Calculated properties

When a neutral Sb-on-Te antisite in LiSbTe2 in P-3m1 (36-atom cell) is calculated with r2SCAN meta-GGA, the calculated widest gap in the density of states around E$_{F}$ is 0.782 eV and the calculated HOMO-LUMO gap is 0.000 eV.